{"compound": "orthorhombic CuCa", "space_group": "Cmcm", "system": "constrained to the CaAu lattice", "method": "WC", "density of states within about 0.2 eV of the Fermi energy [states/eV per atom]": 0.542, "average electron speed at the Fermi level [10⁵ m/s]": 5.602}
{"compound": "hexagonal Ir6Ge2Si", "space_group": "P-6", "method": "r2SCAN", "density of states within about 0.2 eV of the Fermi energy [states/eV per atom]": 0.910}
{"compound": "tetragonal Hf2As3S", "space_group": "P4mm", "method": "WC", "density of states within about 0.2 eV of the Fermi energy [states/eV per atom]": 0.191}
{"compound": "rhombohedral Sc2SbTe", "space_group": "R3m", "method": "HSE06", "density of states within about 0.2 eV of the Fermi energy [states/eV per atom]": 0.581, "average electron speed at the Fermi level [10⁵ m/s]": 3.453}
{"compound": "tetragonal RhZrHf2", "space_group": "P4/mmm", "method": "rVV10", "density of states within about 0.2 eV of the Fermi energy [states/eV per atom]": 0.988, "average electron speed at the Fermi level [10⁵ m/s]": 3.351}
{"compound": "orthorhombic TiNbTa", "space_group": "Imma", "method": "PBEsol+SOC", "density of states within about 0.2 eV of the Fermi energy [states/eV per atom]": 1.345}
{"compound": "D022 Al3V", "method": "r2SCAN", "density of states within about 0.2 eV of the Fermi energy [states/eV per atom]": 0.214, "average electron speed at the Fermi level [10⁵ m/s]": 2.030}
{"compound": "FeRh2In", "space_group": "P4/mmm", "system": "-1.5% uniaxial strain along [100]", "method": "PBEsol", "density of states within about 0.2 eV of the Fermi energy [states/eV per atom]": 0.848, "average electron speed at the Fermi level [10⁵ m/s]": 2.290, "electron spin polarization in an energy window around E_F [%]": -70.18, "largest single-site spin moment (m_max) [μ_B]": 3.232, "energy difference ΔE with respect to the unstrained lattice [meV/atom]": 0.264, "axial stress under uniaxial loading (tensile positive) [GPa]": -0.338}
{"compound": "monoclinic Ge7C", "space_group": "Pm", "method": "r2SCAN", "density of states within about 0.2 eV of the Fermi energy [states/eV per atom]": 0.077}
{"compound": "tetragonal ordered Mg1.5Zn0.5Au", "space_group": "P4/mmm", "method": "BLYP", "density of states within about 0.2 eV of the Fermi energy [states/eV per atom]": 0.291}
{"compound": "trigonal Ti3WN4", "space_group": "P3m1", "method": "HSE06", "density of states within about 0.2 eV of the Fermi energy [states/eV per atom]": 0.482, "VRH shear modulus G [GPa]": 22.45, "isotropic Young's modulus in the Voigt–Reuss–Hill (VRH) scheme [GPa]": 65.28, "C11 [GPa]": 288.4, "C12 [GPa]": 191.8, "C13 [GPa]": 205.1}
{"compound": "PtRu3", "space_group": "Pm-3m", "method": "optB86b-vdW+SOC", "density of states within about 0.2 eV of the Fermi energy [states/eV per atom]": 1.046}
{"compound": "cubic CuNi", "space_group": "Pm-3m", "method": "HSE06", "density of states within about 0.2 eV of the Fermi energy [states/eV per atom]": 0.539, "electron spin polarization in an energy window around E_F [%]": -55.74, "largest single-site spin moment (m_max) [μ_B]": 0.775}
{"compound": "GaAlNAs", "space_group": "P2221", "method": "HSE06", "remark": "doubtful: the average over energy may be far from the value at the Fermi level itself, and can even change the other way", "density of states within about 0.2 eV of the Fermi energy [states/eV per atom]": 0.067}
{"compound": "trigonal Sn3Pd2", "space_group": "P-3m1", "system": "constrained to the Pd2Ga3 lattice", "method": "LAK", "density of states within about 0.2 eV of the Fermi energy [states/eV per atom]": 0.353}
{"compound": "hexagonal CuPdSr2As2", "space_group": "P-6m2", "method": "r2SCAN", "density of states within about 0.2 eV of the Fermi energy [states/eV per atom]": 0.236, "Drude ħω_p (rms average over x, y and z) [eV]": 3.569, "Drude ħω_p (ab-plane component) [eV]": 4.370, "⟨ρλ⟩ (orientational average) [10⁻¹⁶ Ω m²]": 29.80, "basal-plane resistivity scaling figure of merit (ρ_0λ) [10⁻¹⁶ Ω m²]": 19.88}
{"compound": "alpha′-InAg3", "method": "LDA", "density of states within about 0.2 eV of the Fermi energy [states/eV per atom]": 0.284, "average electron speed at the Fermi level [10⁵ m/s]": 12.51}
{"compound": "Nb3Zn", "space_group": "Pm-3m", "method": "SCAN", "density of states within about 0.2 eV of the Fermi energy [states/eV per atom]": 1.275}
{"compound": "tetragonal SnTi2Mg", "space_group": "P4/mmm", "method": "revTPSS", "density of states within about 0.2 eV of the Fermi energy [states/eV per atom]": 0.983, "average electron speed at the Fermi level [10⁵ m/s]": 3.041}
{"compound": "TaNbGe", "space_group": "Fmmm", "system": "+2% uniaxial strain along [001]", "method": "WC", "density of states within about 0.2 eV of the Fermi energy [states/eV per atom]": 0.693}
{"compound": "epsilon1-Cu3Ge", "space_group": "Pmmn", "system": "-1.5% uniaxial strain along [001]", "method": "r2SCAN+D3(BJ)-ATM", "density of states within about 0.2 eV of the Fermi energy [states/eV per atom]": 0.253, "energy difference ΔE with respect to the unstrained lattice [meV/atom]": 0.827, "axial stress under uniaxial loading (tensile positive) [GPa]": -1.684}
{"compound": "Ba2NiZnAs2", "space_group": "P-6m2", "method": "optB86b-vdW", "density of states within about 0.2 eV of the Fermi energy [states/eV per atom]": 0.594}
{"compound": "SrScIr4", "space_group": "F-43m", "system": "on the lattice of SrYIr4", "method": "r2SCAN-L", "density of states within about 0.2 eV of the Fermi energy [states/eV per atom]": 0.925}
{"compound": "hexagonal Al3ZnMg3Ge2", "space_group": "P-62m", "method": "LDA", "density of states within about 0.2 eV of the Fermi energy [states/eV per atom]": 0.269}